Computed values

With r2SCAN on HSE06 geometries, we obtain for F on O's site next to Y on Al's site in alpha-Al2O3 (R-3c) (charge 0, spin 1/2, about C1 symmetry, nucleus: O with 4 Al at 1.85 to 1.96 Å, 3.53 Å from the atom with the most spin) (remark: this charge is never the stable one; in a test radical the isotropic part was over 25% off the all-electron value) an isotropic ¹⁷O hyperfine coupling a of -66.8 MHz and an axial ¹⁷O hyperfine coupling b (A∥ = a + 2b) of -4.42 MHz.
With PBEsol on HSE06 geometries, we obtain for Fe on Hf's site in HfZrO4 (Pc) (polar orthorhombic phase, Hf and Zr in alternate (001) planes, charge +1, spin 5/2, about C1 symmetry, nucleus: O with 2 Hf at 2.02 to 2.21 Å and 1 Zr at 2.16 Å, 4.0 Å from the atom with the most spin) (remark: a lower, rearranged state exists; not a gapped ground state in this method) an isotropic ¹⁷O hyperfine coupling a of -2.12 MHz, an axial ¹⁷O hyperfine coupling b (A∥ = a + 2b) of -4.12 MHz, a quadrupole coupling eQVzz/h of ¹⁷O of 1.84 MHz and a net spin on the atom (in its Voronoi cell) of 0.128 electrons.
Calculations on the (N_O + Si_Y) complex in cubic yttrium(III) oxide (Ia-3, no. 206) (charge -1, spin 1/2, on the Y site with 6 O at a mean 2.28 Å, about C1 symmetry, nucleus: O with 1 Si at 1.69 Å and 3 Y at 2.50 to 2.78 Å, 2.62 Å from the atom with the most spin) with PBEsol on HSE06 geometries (remark: this charge is never the stable one) yield an isotropic ¹⁷O hyperfine coupling a of -32.3 MHz, an axial ¹⁷O hyperfine coupling b (A∥ = a + 2b) of -1.54 MHz, a quadrupole coupling eQVzz/h of ¹⁷O of -3.89 MHz and a net spin on the atom (in its Voronoi cell) of 0.045 electrons.
With PBEsol on HSE06 geometries, we obtain for the Pd_Ti defect in rutile titania (charge -1, spin 1/2, about D2h symmetry, nucleus: O with 3 Ti at 1.94 to 1.96 Å, 4.56 Å from the atom with the most spin, mean of 2 alike) an isotropic ¹⁷O hyperfine coupling a of -2.82 MHz, an axial ¹⁷O hyperfine coupling b (A∥ = a + 2b) of -1.26 MHz, a quadrupole coupling eQVzz/h of ¹⁷O of 0.83 MHz and a net spin on the atom (in its Voronoi cell) of 0.009 electrons.
Calculations on the (Ge_La + Oᵢ) complex in A-lanthanum(III) oxide (charge 0, spin 1/2, about C1 symmetry, nucleus: O with 4 La at 2.31 to 2.62 Å, part of the defect, 5.65 Å from the atom with the most spin) with DFT-HSE06 (remark: this charge is never the stable one) yield an isotropic ¹⁷O hyperfine coupling a of 0.02 MHz, an axial ¹⁷O hyperfine coupling b (A∥ = a + 2b) of -0.06 MHz, a quadrupole coupling eQVzz/h of ¹⁷O of -1.48 MHz, a field-gradient asymmetry η of 0.08 and a net spin on the atom (in its Voronoi cell) of 0.000 electrons.
With DFT-HSE06, we obtain for the (Hf_Ge + Hᵢ) complex in α-quartz germanium oxide (charge 0, spin 1/2, about C1 symmetry, nucleus: O with 2 Ge at 1.73 to 1.80 Å, 1.8 Å from the atom with the most spin) (remark: this charge is never the stable one) an isotropic ¹⁷O hyperfine coupling a of -95.5 MHz, an axial ¹⁷O hyperfine coupling b (A∥ = a + 2b) of -24.3 MHz, a quadrupole coupling eQVzz/h of ¹⁷O of -6.78 MHz, a field-gradient asymmetry η of 0.77, a net spin on the atom (in its Voronoi cell) of 0.147 electrons and a net s spin on the atom (in its PAW sphere) of 0.011 electrons.
With DFT-HSE06, we obtain for C on O's site next to Mg on Hf's site in monoclinic HfO2 (P21/c) (charge -1, spin 1/2, on the O site with 3 Hf at a mean 2.08 Å, about C1 symmetry, nucleus: O with 4 Hf at 2.15 to 2.22 Å, 2.65 Å from the atom with the most spin) (remark: this charge is never the stable one) an isotropic ¹⁷O hyperfine coupling a of -16.0 MHz, an axial ¹⁷O hyperfine coupling b (A∥ = a + 2b) of -5.17 MHz, a net spin on the atom (in its Voronoi cell) of 0.033 electrons, a net s spin on the atom (in its PAW sphere) of 0.002 electrons and a net p spin on the atom (in its PAW sphere) of 0.023 electrons.
With DFT-HSE06, we obtain for the (B_Si + F_O) complex in hafnon (hafnium orthosilicate) (charge +1, spin 1/2, about Cs symmetry, nucleus: O with 1 B at 1.43 Å and 2 Hf at 2.38 to 2.50 Å, with the most spin) an isotropic ¹⁷O hyperfine coupling a of -54.9 MHz, an axial ¹⁷O hyperfine coupling b (A∥ = a + 2b) of -123 MHz, a quadrupole coupling eQVzz/h of ¹⁷O of -11.8 MHz, a field-gradient asymmetry η of 0.59, a net spin on the atom (in its Voronoi cell) of 0.798 electrons and a net s spin on the atom (in its PAW sphere) of 0.013 electrons.
Calculations on the (Hf_Si + Sn_Si) complex in α-quartz silicon dioxide (P3₂21, no. 154) (charge -1, spin 1/2, about C1 symmetry, nucleus: O with 1 Hf at 1.87 Å and 1 Sn at 1.99 Å, 1.99 Å from the atom with the most spin) with PBEsol on HSE06 geometries (remark: a lower, rearranged state exists) yield an isotropic ¹⁷O hyperfine coupling a of -15.8 MHz, an axial ¹⁷O hyperfine coupling b (A∥ = a + 2b) of -2.53 MHz, a quadrupole coupling eQVzz/h of ¹⁷O of -2.85 MHz and a net spin on the atom (in its Voronoi cell) of 0.015 electrons.
With PBEsol on HSE06 geometries, we obtain for Pd on Zn's site in wurtzite ZnO (P63mc) (charge -1, spin 1/2, about Cs symmetry, nucleus: O with 3 Zn at 1.90 to 1.91 Å, 2.61 Å from the atom with the most spin) an isotropic ¹⁷O hyperfine coupling a of -3.96 MHz, an axial ¹⁷O hyperfine coupling b (A∥ = a + 2b) of -2.21 MHz, a quadrupole coupling eQVzz/h of ¹⁷O of 2.75 MHz and a net spin on the atom (in its Voronoi cell) of 0.011 electrons.
With DFT-HSE06, we obtain for the (C_Si + O_C) complex in zinc-blende carborundum (3C polytype, charge +1, spin 1/2, about C3v symmetry, nucleus: O with 3 Si at 1.84 Å, part of the defect, 2.77 Å from the atom with the most spin) an isotropic ¹⁷O hyperfine coupling a of -44.4 MHz, an axial ¹⁷O hyperfine coupling b (A∥ = a + 2b) of -0.87 MHz, a quadrupole coupling eQVzz/h of ¹⁷O of 6.78 MHz, a field-gradient asymmetry η of 0.00, a net spin on the atom (in its Voronoi cell) of 0.015 electrons and a net s spin on the atom (in its PAW sphere) of 0.005 electrons.
With DD-PBE0 on HSE06 geometries, we obtain for the Fe_Ga defect in beta-gallia (charge -1, spin 2, on the Ga site with 6 O at a mean 2.00 Å, about Cs symmetry, nucleus: O with 2 Ga at 1.80 to 1.89 Å and 1 Fe at 2.08 Å, 2.08 Å from the atom with the most spin, mean of 2 alike) an isotropic ¹⁷O hyperfine coupling a of -11.2 MHz, an axial ¹⁷O hyperfine coupling b (A∥ = a + 2b) of -1.73 MHz, a quadrupole coupling eQVzz/h of ¹⁷O of -4.50 MHz and a net spin on the atom (in its Voronoi cell) of 0.045 electrons.